Calculated properties

Fe2GaSi [P4/mmm, #123]
functional: r2SCAN
magnetization M: 0.05 Bohr magnetons per atom

Cd3BeS2Te2 [Pm, #6], -1.5% (001) biaxial strain
functional: PET-OMat-S (machine-learned potential)
E(ε) − E(0): 3.294 meV per atom
mean in-plane normal stress in the tension-positive convention: -1.288 GPa